Relaxed structures from a DFT study of Cd on Si's site at the perfect screw dislocation in Si (Fd-3m)

They can include metastable forms and reference structures, such as a clean host or a free molecule. Learned potentials proposed many of the starting structures, and made any amorphous part.

The defect in the dipole's cell (CdSi575, charge -2, net moment 0.1 μB), relaxed in r2SCAN:
576
Lattice="20.3435 -18.8596 1.9249 19.8426 18.8596 -1.9245 0 0 15.3992" pbc="T T T"
Si 28.893 9.82 -0.967
Si 13.285 8.967 -0.683
Si 26.659 9.08 -0.749
Si 24.427 5.971 -0.567
Si 13.279 6.612 -0.618
Si 15.506 9.774 -0.551
Si 24.415 13.01 -0.584
Si 17.764 5.879 -0.46
Si 19.982 6.687 -0.455
Si 19.975 9.043 -0.498
Si 22.197 9.848 -0.546
Si 15.506 12.132 -0.521
Si 22.192 12.205 -0.493
Si 17.725 12.935 -0.45
Si 17.791 3.525 -0.318
Si 17.705 15.29 -0.32
Si 19.915 16.108 -0.299
Si 15.732 0.368 -0.02
Si 22.302 0.417 -0.043
Si 39.061 0.389 0.004
Si 19.85 18.46 -0.048
Si 13.568 -0.45 0.055
Si 5.593 0.446 0.082
Si 28.826 0.558 0.144
Si 24.658 -3.483 0.424
Si 13.505 -2.808 0.366
Si 5.479 2.79 0.364
Si 34.518 3.473 0.379
Si 32.299 2.649 0.495
Si 11.319 -3.697 0.647
Si 26.87 -2.656 0.595
Si 7.712 3.512 0.615
Si 11.306 -6.015 0.718
Si 7.708 5.887 0.712
Si 30.025 6.681 0.835
Si 29.144 -9.032 0.933
Si 29.144 -6.666 0.863
Si 30.025 9.036 0.911
Si 9.055 -6.682 1.036
Si 9.926 9.017 0.982
Si 27.774 6.013 1.144
Si 9.924 6.653 1.06
Si 31.362 -5.902 1.187
Si 27.769 3.698 1.194
Si 12.162 9.764 1.198
Si 25.548 9.848 1.227
Si 31.354 -3.528 1.278
Si 25.546 12.212 1.292
Si 6.764 -2.66 1.373
Si 12.203 2.68 1.359
Si 14.41 5.847 1.352
Si 16.633 6.648 1.441
Si 23.323 6.712 1.394
Si 16.628 9.004 1.39
Si 23.318 9.068 1.364
Si 18.849 9.809 1.428
Si 14.382 12.914 1.392
Si 4.547 -3.486 1.494
Si 33.585 -2.804 1.524
Si 25.547 2.901 1.454
Si 14.424 3.489 1.5
Si 21.104 5.908 1.477
Si 18.842 12.164 1.47
Si 21.06 12.97 1.456
Si 10.282 -0.546 1.609
Si 18.915 2.74 1.64
Si 21.126 3.553 1.611
Si 21.032 15.324 1.597
Si 33.474 -0.459 1.791
Si 25.516 0.609 1.753
Si 23.397 -0.343 1.937
Si 2.196 0.42 1.905
Si 12.402 0.356 1.889
Si 18.987 0.389 1.911
Si 35.697 0.359 1.898
Si 16.78 -0.426 1.962
Si 6.671 -0.336 2.031
Si 19.151 -16.119 2.18
Si 21.362 -15.302 2.204
Si 21.316 -3.514 2.234
Si 16.835 -2.779 2.196
Si 21.344 -12.947 2.337
Si 19.097 -6.687 2.347
Si 14.622 -3.584 2.296
Si 23.54 -2.692 2.302
Si 35.646 2.703 2.257
Si 4.354 3.58 2.289
Si 16.879 -12.214 2.373
Si 23.562 -12.141 2.416
Si 16.876 -9.855 2.426
Si 19.099 -9.046 2.388
Si 14.633 -5.938 2.424
Si 21.318 -5.875 2.364
Si 14.656 -13.021 2.458
Si 23.565 -9.782 2.451
Si 25.796 -6.614 2.534
Si 10.154 -2.771 2.514
Si 31.154 3.493 2.535
Si 12.416 -9.083 2.619
Si 25.786 -8.973 2.592
Si 12.418 -6.736 2.63
Si 28.967 0.546 2.556
Si 28.029 -5.839 2.723
Si 28.028 -3.459 2.662
Si 8.809 2.87 2.661
Si 31.158 5.854 2.688
Si 8.706 0.564 2.935
Si 28.893 9.827 2.891
Si 7.935 -5.866 3.027
Si 28.915 2.821 3.011
Si 32.509 -6.744 3.113
Si 11.058 5.85 3.052
Si 26.664 6.706 3.135
Si 26.664 9.065 3.13
Si 7.945 -3.498 3.15
Si 30.259 -2.782 3.228
Si 11.058 3.484 3.192
Si 13.283 6.636 3.236
Si 13.279 8.998 3.171
Si 24.438 5.93 3.319
Si 15.506 9.782 3.299
Si 22.194 9.84 3.304
Si 15.501 12.139 3.328
Si 24.411 12.999 3.255
Si 34.716 -3.59 3.442
Si 24.454 3.575 3.437
Si 17.757 5.872 3.388
Si 19.977 6.679 3.393
Si 19.972 9.035 3.35
Si 22.189 12.198 3.355
Si 17.72 12.943 3.402
Si 36.928 -2.784 3.544
Si 3.398 -2.717 3.475
Si 15.563 2.701 3.481
Si 17.779 3.515 3.528
Si 17.698 15.299 3.533
Si 22.241 2.773 3.557
Si 19.909 16.11 3.555
Cd 26.855 -0.358 3.715
Si 3.241 -0.376 3.82
Si 36.872 -0.431 3.775
Si 15.603 0.359 3.836
Si 22.295 0.425 3.836
Si 32.519 0.35 3.843
Si 39.078 0.387 3.829
Si 19.832 18.46 3.824
Si 13.378 -0.457 3.937
Si 20.106 -0.398 3.861
Si 5.404 0.443 3.901
Si 22.488 -16.09 4.103
Si 18.021 -15.345 4.137
Si 17.957 -3.564 4.135
Si 20.169 -2.749 4.119
Si 30.395 -0.55 4.066
Si 13.49 -2.801 4.214
Si 5.465 2.8 4.215
Si 34.508 3.486 4.243
Si 18 -12.988 4.278
Si 24.683 -12.926 4.342
Si 20.22 -12.179 4.271
Si 20.217 -9.822 4.315
Si 15.757 -6.721 4.337
Si 22.437 -6.66 4.314
Si 17.975 -5.918 4.265
Si 24.681 -3.488 4.304
Si 13.541 -12.234 4.428
Si 15.757 -9.078 4.367
Si 22.438 -9.017 4.362
Si 24.659 -5.851 4.42
Si 32.286 2.674 4.373
Si 26.907 -12.146 4.516
Si 13.54 -9.883 4.498
Si 26.911 -9.79 4.532
Si 11.258 -3.524 4.461
Si 7.651 3.686 4.501
Si 11.264 -5.9 4.554
Si 26.929 -2.798 4.575
Si 7.668 6.005 4.578
Si 29.149 -6.68 4.711
Si 30.01 6.638 4.676
Si 29.142 -9.04 4.777
Si 9.931 9.026 4.835
Si 30.012 9.004 4.756
Si 9.049 -6.67 4.895
Si 9.921 6.667 4.905
Si 31.405 -6.02 5.028
Si 27.797 5.838 5.002
Si 31.424 -3.701 5.093
Si 27.803 3.445 5.072
Si 12.162 9.775 5.075
Si 25.534 9.868 5.074
Si 25.532 12.222 5.144
Si 6.772 -2.693 5.193
Si 12.212 2.651 5.236
Si 14.408 5.834 5.199
Si 23.315 6.709 5.247
Si 16.628 9.002 5.238
Si 23.314 9.066 5.214
Si 4.552 -3.503 5.331
Si 25.567 2.718 5.349
Si 21.096 5.908 5.328
Si 16.631 6.643 5.291
Si 18.85 9.808 5.276
Si 18.846 12.165 5.316
Si 14.389 12.914 5.252
Si 21.066 12.975 5.304
Si 33.607 -2.814 5.376
Si 14.432 3.472 5.353
Si 21.042 15.332 5.443
Si 8.686 0.534 5.457
Si 18.904 2.738 5.487
Si 21.116 3.553 5.461
Si 33.672 -0.457 5.681
Si 6.567 -0.37 5.735
Si 18.967 0.386 5.736
Si 16.777 -0.432 5.763
Si 23.369 -0.391 5.814
Si 2.195 0.417 5.803
Si 25.552 0.365 5.758
Si 35.834 0.361 5.762
Si 12.298 0.325 5.883
Si 19.156 -16.123 6.024
Si 21.368 -15.313 6.049
Si 16.825 -2.783 6.035
Si 14.615 -3.594 6.14
Si 21.28 -3.539 6.082
Si 23.493 -2.734 6.148
Si 35.667 2.7 6.1
Si 4.349 3.577 6.146
Si 21.346 -12.957 6.185
Si 16.876 -12.213 6.227
Si 19.093 -9.052 6.24
Si 19.087 -6.697 6.202
Si 21.305 -5.893 6.214
Si 14.655 -13.017 6.32
Si 23.566 -12.156 6.266
Si 16.872 -9.856 6.279
Si 23.56 -9.801 6.3
Si 14.628 -5.949 6.265
Si 12.401 -9.094 6.441
Si 25.788 -9.023 6.438
Si 12.404 -6.735 6.432
Si 25.787 -6.663 6.382
Si 8.816 2.757 6.368
Si 31.115 3.473 6.415
Si 28.047 -3.605 6.514
Si 10.162 -2.881 6.506
Si 31.129 5.842 6.544
Si 28.03 -5.942 6.611
Si 30.34 -0.577 6.613
Si 28.888 9.81 6.733
Si 10.263 -0.575 6.784
Si 7.918 -5.863 6.885
Si 30.275 -2.887 6.938
Si 11.04 5.846 6.896
Si 26.655 6.702 6.929
Si 26.658 9.056 6.947
Si 32.511 -6.731 7.009
Si 7.914 -3.498 7.027
Si 28.903 2.733 7.036
Si 11.026 3.478 7.013
Si 13.286 8.965 7.017
Si 13.278 6.61 7.081
Si 15.506 9.773 7.149
Si 24.415 13.01 7.114
Si 17.762 5.878 7.24
Si 24.438 5.913 7.154
Si 19.981 6.685 7.246
Si 19.974 9.042 7.202
Si 22.196 9.846 7.154
Si 15.509 12.131 7.179
Si 22.191 12.205 7.206
Si 34.72 -3.592 7.299
Si 3.417 -2.718 7.317
Si 15.578 2.708 7.339
Si 24.455 3.551 7.268
Si 17.727 12.935 7.251
Si 36.928 -2.783 7.406
Si 22.234 2.759 7.398
Si 17.788 3.524 7.382
Si 17.708 15.291 7.381
Si 19.917 16.11 7.401
Si 32.38 0.315 7.537
Si 3.37 -0.375 7.678
Si 20.039 -0.406 7.713
Si 26.639 -0.405 7.734
Si 36.882 -0.433 7.674
Si 15.731 0.366 7.677
Si 22.228 0.408 7.677
Si 39.067 0.39 7.703
Si 19.854 18.461 7.651
Si 13.567 -0.452 7.754
Si 5.593 0.446 7.782
Si 22.481 -16.09 7.963
Si 18.033 -15.337 7.982
Si 17.937 -3.567 7.985
Si 20.146 -2.757 7.968
Si 28.762 0.515 7.955
Si 18.007 -12.984 8.125
Si 20.225 -12.178 8.118
Si 17.959 -5.922 8.116
Si 24.643 -3.516 8.126
Si 13.503 -2.811 8.065
Si 5.478 2.789 8.064
Si 34.516 3.468 8.08
Si 24.684 -12.929 8.203
Si 20.218 -9.823 8.163
Si 15.745 -9.083 8.218
Si 22.439 -9.021 8.209
Si 15.74 -6.726 8.189
Si 22.434 -6.666 8.163
Si 32.298 2.64 8.193
Si 13.517 -12.233 8.282
Si 13.518 -9.869 8.346
Si 24.658 -5.873 8.265
Si 11.317 -3.701 8.345
Si 26.869 -2.722 8.29
Si 7.711 3.508 8.316
Si 26.901 -12.134 8.416
Si 26.908 -9.785 8.413
Si 11.303 -6.021 8.417
Si 7.708 5.882 8.415
Si 30.011 6.667 8.533
Si 29.153 -9.066 8.65
Si 29.164 -6.714 8.587
Si 30.018 9.026 8.612
Si 9.052 -6.69 8.735
Si 9.93 9.001 8.697
Si 27.761 5.992 8.847
Si 9.927 6.641 8.769
Si 31.372 -5.912 8.891
Si 27.748 3.671 8.907
Si 12.164 9.758 8.9
Si 25.548 9.846 8.919
Si 31.372 -3.535 8.974
Si 25.546 12.21 8.987
Si 6.764 -2.661 9.073
Si 12.201 2.679 9.059
Si 14.409 5.845 9.052
Si 16.631 6.647 9.14
Si 23.323 6.706 9.088
Si 16.627 9.003 9.089
Si 23.318 9.065 9.06
Si 18.848 9.809 9.127
Si 14.387 12.911 9.094
Si 4.546 -3.486 9.193
Si 33.598 -2.806 9.226
Si 25.563 2.781 9.207
Si 14.423 3.487 9.2
Si 21.103 5.904 9.177
Si 18.842 12.164 9.17
Si 21.059 12.974 9.153
Si 10.282 -0.548 9.306
Si 18.912 2.737 9.341
Si 21.126 3.548 9.31
Si 21.032 15.327 9.296
Si 33.48 -0.458 9.483
Si 23.328 -0.385 9.635
Si 2.2 0.42 9.605
Si 12.402 0.355 9.588
Si 18.961 0.388 9.627
Si 25.498 0.423 9.563
Si 35.704 0.36 9.594
Si 16.762 -0.43 9.67
Si 6.671 -0.337 9.73
Si 19.152 -16.119 9.878
Si 21.363 -15.303 9.903
Si 21.275 -3.54 9.926
Si 16.827 -2.783 9.897
Si 21.343 -12.948 10.037
Si 19.084 -6.699 10.047
Si 14.616 -3.589 9.997
Si 23.487 -2.727 9.981
Si 35.652 2.703 9.954
Si 4.354 3.58 9.99
Si 16.874 -12.22 10.073
Si 23.561 -12.145 10.116
Si 16.87 -9.862 10.126
Si 19.091 -9.056 10.087
Si 14.627 -5.944 10.125
Si 21.304 -5.894 10.062
Si 14.65 -13.027 10.158
Si 23.563 -9.788 10.151
Si 25.792 -6.633 10.234
Si 10.154 -2.772 10.213
Si 31.155 3.48 10.235
Si 12.409 -9.091 10.319
Si 25.784 -8.987 10.293
Si 12.412 -6.742 10.33
Si 28.041 -3.506 10.322
Si 28.031 -5.874 10.429
Si 8.809 2.868 10.362
Si 31.149 5.845 10.383
Si 28.8 0.548 10.482
Si 8.707 0.562 10.635
Si 28.892 9.83 10.589
Si 7.934 -5.867 10.725
Si 28.906 2.858 10.745
Si 32.515 -6.75 10.815
Si 7.945 -3.499 10.849
Si 11.06 5.843 10.758
Si 26.659 6.719 10.828
Si 26.662 9.075 10.825
Si 30.262 -2.788 10.914
Si 11.059 3.479 10.896
Si 13.284 6.633 10.938
Si 13.28 8.995 10.873
Si 24.437 5.932 11.009
Si 19.973 9.036 11.048
Si 15.507 9.781 11
Si 22.191 9.85 10.995
Si 15.503 12.137 11.03
Si 24.412 13 10.952
Si 34.72 -3.592 11.145
Si 24.453 3.576 11.129
Si 17.755 5.872 11.087
Si 19.975 6.679 11.091
Si 22.188 12.204 11.051
Si 17.721 12.942 11.103
Si 36.931 -2.784 11.246
Si 3.399 -2.715 11.174
Si 15.562 2.7 11.181
Si 17.778 3.516 11.228
Si 17.698 15.298 11.235
Si 22.243 2.768 11.257
Si 19.909 16.111 11.256
Si 26.772 -0.339 11.423
Si 3.241 -0.376 11.52
Si 36.877 -0.43 11.472
Si 15.594 0.358 11.543
Si 22.287 0.419 11.546
Si 32.514 0.357 11.527
Si 39.082 0.389 11.528
Si 19.831 18.461 11.525
Si 13.372 -0.458 11.64
Si 20.096 -0.4 11.569
Si 5.404 0.443 11.601
Si 22.489 -16.09 11.803
Si 18.026 -15.342 11.835
Si 17.95 -3.566 11.837
Si 20.161 -2.751 11.821
Si 30.399 -0.561 11.785
Si 13.49 -2.802 11.916
Si 5.465 2.8 11.916
Si 34.52 3.49 11.94
Si 18.002 -12.986 11.977
Si 24.683 -12.926 12.043
Si 20.222 -12.176 11.971
Si 20.218 -9.819 12.015
Si 15.753 -6.724 12.037
Si 22.439 -6.654 12.012
Si 17.971 -5.921 11.966
Si 24.641 -3.484 11.968
Si 13.535 -12.24 12.129
Si 15.754 -9.081 12.067
Si 22.441 -9.013 12.061
Si 24.663 -5.848 12.114
Si 26.862 -2.663 12.098
Si 32.301 2.681 12.07
Si 26.907 -12.149 12.218
Si 13.535 -9.887 12.199
Si 26.911 -9.794 12.235
Si 11.258 -3.524 12.161
Si 7.652 3.686 12.202
Si 11.264 -5.898 12.254
Si 7.668 6.005 12.279
Si 29.148 -6.683 12.419
Si 30.021 6.657 12.374
Si 29.14 -9.044 12.486
Si 9.93 9.024 12.538
Si 30.019 9.019 12.454
Si 9.049 -6.667 12.594
Si 9.921 6.666 12.607
Si 31.404 -6.024 12.725
Si 27.801 5.898 12.704
Si 31.415 -3.705 12.793
Si 27.807 3.529 12.777
Si 12.16 9.775 12.775
Si 25.533 9.876 12.771
Si 25.533 12.228 12.842
Si 6.774 -2.692 12.892
Si 12.214 2.649 12.937
Si 14.409 5.835 12.901
Si 23.306 6.735 12.925
Si 16.629 9.003 12.938
Si 23.309 9.084 12.903
Si 4.554 -3.503 13.03
Si 21.096 5.911 13.025
Si 16.631 6.644 12.991
Si 18.852 9.808 12.974
Si 18.847 12.165 13.015
Si 14.385 12.913 12.95
Si 21.066 12.976 13.003
Si 33.602 -2.814 13.072
Si 25.579 2.794 13.055
Si 14.432 3.473 13.054
Si 21.043 15.332 13.143
Si 8.687 0.534 13.158
Si 18.905 2.74 13.185
Si 21.116 3.554 13.159
Si 33.669 -0.453 13.371
Si 6.567 -0.37 13.435
Si 18.968 0.389 13.442
Si 25.694 0.449 13.357
Si 16.778 -0.431 13.467
Si 23.467 -0.364 13.472
Si 2.195 0.418 13.503
Si 35.833 0.362 13.456
Si 12.296 0.325 13.586
Si 19.16 -16.121 13.723
Si 21.371 -15.31 13.749
Si 16.829 -2.78 13.739
Si 14.618 -3.59 13.842
Si 21.295 -3.521 13.779
Si 23.511 -2.706 13.838
Si 35.671 2.703 13.799
Si 4.35 3.58 13.846
Si 21.349 -12.953 13.885
Si 16.881 -12.207 13.925
Si 19.098 -9.044 13.94
Si 19.095 -6.688 13.9
Si 21.315 -5.878 13.914
Si 14.66 -13.012 14.018
Si 23.568 -12.148 13.966
Si 16.877 -9.85 13.978
Si 23.564 -9.792 14
Si 14.631 -5.944 13.965
Si 12.407 -9.084 14.141
Si 25.791 -9.01 14.136
Si 12.407 -6.727 14.132
Si 25.788 -6.646 14.078
Si 8.817 2.757 14.068
Si 31.138 3.496 14.106
Si 28.003 -3.485 14.155
Si 10.163 -2.879 14.206
Si 31.142 5.861 14.241
Si 28.012 -5.857 14.272
Si 30.39 -0.584 14.274
Si 10.262 -0.574 14.487
Si 7.919 -5.859 14.584
Si 30.26 -2.879 14.631
Si 11.041 5.846 14.595
Si 26.656 6.734 14.635
Si 32.506 -6.731 14.711
Si 7.915 -3.495 14.727
Si 28.924 2.787 14.704
Si 11.027 3.478 14.714
Si 24.431 3.634 14.94
Si 34.711 -3.593 14.999
Si 3.418 -2.718 15.016
Si 15.58 2.709 15.039
Si 36.922 -2.784 15.105
Si 22.241 2.773 15.098
Si 32.398 0.324 15.238
Si 3.37 -0.374 15.378
Si 20.09 -0.394 15.396
Si 36.873 -0.434 15.373
Si 26.682 -0.33 15.395
Si 22.483 -16.088 15.663
Si 18.037 -15.335 15.681
Si 17.956 -3.555 15.687
Si 20.172 -2.743 15.673
Si 18.011 -12.98 15.824
Si 20.228 -12.172 15.817
Si 17.97 -5.912 15.815
Si 24.685 -12.924 15.903
Si 20.224 -9.816 15.863
Si 15.753 -9.073 15.918
Si 22.445 -9.008 15.909
Si 15.75 -6.717 15.888
Si 22.444 -6.649 15.862
Si 13.529 -12.22 15.98
Si 13.526 -9.857 16.045
Si 24.667 -5.846 15.962
Si 26.902 -12.126 16.114
Si 26.908 -9.774 16.11
